Calculated properties

tetragonal O9Pb2SnTi3 (P4/mmm, no. 123) by PBE -> heat of formation -2.27 eV/atom
rhombohedral InO3Ti (R3c, no. 161) by r2SCAN+rVV10 (remark: doubtful: it includes the strain energy of another functional's geometry) -> heat of formation -2.47 eV/atom
CSTi2 MAX phase by PBE (remark: doubtful: it includes the strain energy of another functional's geometry) -> heat of formation -1.29 eV/atom
tetragonal BaHf2O6Sn (P4/mmm, no. 123) by vdW-DF-cx (remark: doubtful: it includes the strain energy of another functional's geometry) -> heat of formation -3.17 eV/atom
In4BPAs4 (I4mm) by PBE -> heat of formation 0.20 eV/atom
Ag3AsO3 (R3c) by PBEsol (remark: doubtful) -> heat of formation -0.57 eV/atom
HfZrNb2O8 (Pm) by MACE-MPA-0 (machine-learned potential) -> heat of formation -3.06 eV/atom
rhombohedral CrF12K4Pt (R-3m, no. 166) by PBE -> heat of formation -2.45 eV/atom